Calculated properties

Cu (fcc) sigma-3 (111)[1-10] symmetric tilt grain boundary containing Te, one solute per 0.66 nm² of boundary area by DFT (r2SCAN) (remark: this method missed its lab check) -> segregation energy at the most stable site, relative to a substitutional site in bulk Cu (negative = favorable segregation) 0.02 eV